Within ωB97X-D3(BJ), the gas-phase abstraction Si(CH3)3(N(CH3)2) + O → Si(CH3)3(N(CH2)(CH3)) + OH is found to have a d(C-H) for the reacting bond of reactant 1 of 1.10 Å, a C-H Mayer BO (reacting bond, reactant 1) of 0.96 and a Hirshfeld charge of the reaction-site C atom in the first reactant of -0.07 e.
Within ωB97X-D3(BJ), the transition state of the gas-phase abstraction Ti(N(CH3)2)2Cl2 + NH2 → Ti(CH3NCH2)(N(CH3)2)Cl2 + NH3 (on the doublet potential energy surface) is found to have a d(C–H) of the breaking bond of 1.23 Å, a bond order (Mayer) of the C–H bond undergoing cleavage of 0.67, a N···H separation in the nascent bond of 1.43 Å and a Mayer bond order of the developing nitrogen–hydrogen bond of 0.33.
the gas-phase reaction Al(CH$_3$CH(CH$_3$)O)(CH$_3$)$_2$ + Br → Al(CH$_3$C(CH$_3$)O)(CH$_3$)$_2$ + HBr, an abstraction was studied in ωB97X-D3(BJ), where its d(C-H) for the reacting bond of reactant 1 equals 1.11 Å, its C-H Mayer BO (reacting bond, reactant 1) equals 0.92, its Hirshfeld stockholder charge of the first reactant's aluminum atom equals 0.61 e and its Hirshfeld charge of the reaction-site C atom in the first reactant equals 0.03 e.
the reactant complex of the gas-phase abstraction Co(acac)2 + Cl → Co(CH3C(O)CHC(CH2)O)(acac) + HCl (quintet; acac: acetylacetonate) was studied in ωB97X-D3(BJ), where its carbon–hydrogen distance for the bond that the reaction cleaves equals 1.10 Å, its C-H Mayer bond order (bond broken by the reaction) equals 0.95, its Cl-H internuclear distance for the bond formed in going from reactants to products equals 4.64 Å and its Mayer bond order of the new Cl–H bond made by the reaction equals 0.00.